Calculated properties

We ran DFT-HSE06 on O vacancy with added N near the amorphous La₂O₃/amorphous SiO₂ interface (1.8 Å into the amorphous La2O3 from interface 1) (remark: one site in one model; a metastable level; the passivant doesn't stay bonded at the defect; includes a wider rearrangement of the stack; an unsure charge correction; this method missed its lab check) and found that its trap energy ET − EV for the +3/+2 transition, with respect to the a-La₂O₃ valence band is 2.10 eV. When missing O atom near the interface of amorphous La₂O₃ with amorphous HfO₂ (0.5 Å into the amorphous HfO2 from interface 1) is calculated with TASK (remark: one site in one model; a lower structure may be missing; the same calculation in HSE06 missed its lab check), the trap energy ET − EV for the +2/+1 transition, with respect to the a-La₂O₃ valence band is 3.18 eV.